Simulation summary

## Mo3ReS6Te2 [Imm2]
r2SCAN+D3(BJ) results
volume: 19.6 Å³/atom

## CuTa2W2 [#139]
PBEsol results
formation energy: 0.06 eV/atom